DFT results

We ran r²SCAN+rVV10 on a single W adatom on Ta(110) with Bi in a quarter of its top layer (remark: a lower site may have been missed; probably depends on the cell's size; the added element's arrangement is assumed) and found that its nearest-neighbor Ta distance at the saddle point of the minimum-barrier hop is 2.53 Å, its adatom height at the transition state of the easiest hop, relative to the clean surface's outermost atom is 1.21 Å, its net Bader charge at the saddle point of the lowest-energy hopping path is -0.48 e and its absolute value of the Hirshfeld-projected spin moment on the adatom, easiest-hop TS is 0.00 μB.